amorphous In-Zn oxide (In:Zn = 5:1), O atom (neighbours In at 2.11 Å (which has 5 O), In at 2.23 Å (5 O), In at 2.30 Å (6 O), In at 2.31 Å (6 O); 2.41 Å from the defect) at interstitial H (charge -1; as H on metal; nearest metals In at 1.9 Å, In at 2.0 Å, In at 2.8 Å, Zn at 3.0 Å and In at 3.2 Å)
functional: r²SCAN
remark: not checked against measurements; a learned potential made the glass; usually not the lowest form at this charge; includes a lasting rearrangement of the glass; without the cell's charged background, about 0.2 eV higher per unit of positive charge; with the core hole its sign may differ
initial-state O 1s binding-energy shift (relative to its element's mean in the defect-free film): -0.14 eV
initial-state O 1s binding-energy shift (relative to the same atom without the defect): -0.68 eV